Compound; System; Method; Remark; Size of the quadrupole coupling C_Q of ²H (mean over the 4 sites where it's bonded to 2 In) [MHz]; Size of the quadrupole coupling C_Q of ²H (mean over the 3 sites where it's bonded to 1 In and 1 Zn) [MHz]
a-InGaZnO4 obtained at a quenching rate of 3 K ps⁻¹; "H on metal at an O vacancy holding one H (charge -1; with two electrons trapped on metals)"; r2SCAN; "such values missed their lab check, which had only other elements; a learned potential made the glass; some sites may ionize in a larger cell; some sites include a lasting rearrangement of the glass; most sites are probably less stable than at charge +1"; 0.055; 0.056